Compound  Symmetry  Case  Functional  Result
ScPd  Pm-3m  Au substituting for Pd, 1 in 16  DFT-HSE06  N(E) within ~0.4 eV of E<sub>F</sub> 0.505 states/eV per atom
W<sub>2</sub>Mo<sub>7</sub>Pt<sub>3</sub>  Pm  neutral Pt on the Mo site (site 1 of 4), supercell size: 24 atoms  HSE03  N(E) within ~0.4 eV of E<sub>F</sub> 0.624 states/eV per atom
hexagonal Pd2Ge  P-62m  Ag substituting for Pd (11-fold site), 8.33% Ag  DFT-r2SCAN  N(E) within ~0.4 eV of E<sub>F</sub> 0.186 states/eV per atom
Sr<sub>2</sub>IrZn  R3m  neutral Sr interstitial, supercell size: 28 atoms  DFT (LDA)  N(E) within ~0.4 eV of E<sub>F</sub> 0.622 states/eV per atom
Ti<sub>2</sub>MnIr<sub>2</sub>NiAl<sub>2</sub>  P-4m2  neutral Mn on the Ir site (site 2 of 2), supercell size: 32 atoms  DFT-PBEsol  N(E) within ~0.4 eV of E<sub>F</sub> 0.544 states/eV per atom; spin polarization around the Fermi energy -20.55 %; total spin moment per cell 1.693 μ_B; maximum site-projected spin moment 1.058 μ_B
PtPd<sub>2</sub>Te<sub>3</sub>Se<sub>3</sub>  P3m1  -  DFT-r2SCAN  N(E) within ~0.4 eV of E<sub>F</sub> 0.391 states/eV per atom
L12 NbRu<sub>3</sub>  Pm-3m  Si dopant on a Nb site, 12.5% Si-doped  DFT-HSE06  N(E) within ~0.4 eV of E<sub>F</sub> 0.831 states/eV per atom
HfTi<sub>5</sub>V<sub>2</sub>N<sub>4</sub>  Pm  -  rev-vdW-DF2  N(E) within ~0.4 eV of E<sub>F</sub> 0.580 states/eV per atom
Ti6InBi  Pm-3  neutral In vacancy, 32-atom cell  r2SCAN+D3(BJ)-ATM  N(E) within ~0.4 eV of E<sub>F</sub> 1.450 states/eV per atom
HfTiTe2  P-62m  -  DFT-HSE06  N(E) within ~0.4 eV of E<sub>F</sub> 0.208 states/eV per atom; excess enthalpy over a mechanical mixture of P-6m2 TiTe and P-6m2 HfTe 18.10 meV per atom
Sr3Ag11  C2/m  Ca substituting for Sr (16-fold site), 1 in 6  DFT-PBEsol  N(E) within ~0.4 eV of E<sub>F</sub> 0.346 states/eV per atom
Ta<sub>2</sub>Ru  Cmcm  neutral missing Ta atom (next to 4 Ru and 10 Ta), supercell size: 36 atoms  r2SCAN+SOC  N(E) within ~0.4 eV of E<sub>F</sub> 0.692 states/eV per atom